Within rVV10, CoPbH3 (Cmcm, no. 63) ((010) biaxial strain, ε = +2.4%) is found to have a lattice strain perpendicular to the (010) planes of -1.070 %.

Within r²SCAN, RuIrO4 (Cmmm, no. 65) ((010) biaxial strain, ε = -0.8%) is found to have a lattice strain perpendicular to the (010) planes of 0.406 %.

Within PBEsol, ZrSnO4 (Cmmm) (-3% biaxial strain in the (010) plane) (remark: doubtful) is found to have a lattice strain perpendicular to the (010) planes of 1.026 %.

Within PBEsol, Ag3Cu2Cl5 (C2/m) (-1% biaxial strain in the (010) plane) (remark: doubtful) is found to have a lattice strain perpendicular to the (010) planes of 0.638 %.

Fe2CoPd2Ni3 (C2/m, no. 12) ((010) biaxial strain, ε = -0.8%) was studied in PBEsol (remark: doubtful), where its lattice strain perpendicular to the (010) planes equals 0.515 %.

Within PBEsol, CoAg2Cu (P2/m, no. 10) ((010) biaxial strain, ε = +0.8%) (remark: doubtful) is found to have a lattice strain perpendicular to the (010) planes of -0.652 %.

Within PBE, BaCaAl7Ga (P2, no. 3) ((010) biaxial strain, ε = +2%) is found to have a lattice strain perpendicular to the (010) planes of -1.662 %.

Within PBE, LiGaAsCl (I2_12_12_1, no. 24) ((010) biaxial strain, ε = +2%) is found to have a lattice strain perpendicular to the (010) planes of -1.641 %.

Within r²SCAN, Nb2Ru4CuAl3 (Amm2) (+1.6% biaxial strain in the (010) plane) is found to have a lattice strain perpendicular to the (010) planes of -1.456 %.

Within PBE, AuZn2Ga2 (Ccc2, no. 37) ((010) biaxial strain, ε = -1%) (remark: doubtful) is found to have a lattice strain perpendicular to the (010) planes of 1.096 %.

Within PBE, Cu3CoNi2P3 (Amm2) (-1.5% biaxial strain in the (010) plane) (remark: doubtful) is found to have a lattice strain perpendicular to the (010) planes of 1.874 %.

SnZnS2 (Pm) (-4.5% biaxial strain in the (010) plane) was studied in rev-vdW-DF2, where its lattice strain perpendicular to the (010) planes equals 2.263 %.

Na3HfF8 (Cmcm, no. 63) ((010) biaxial strain, ε = -4.5%) was studied in PBE, where its lattice strain perpendicular to the (010) planes equals 1.465 %.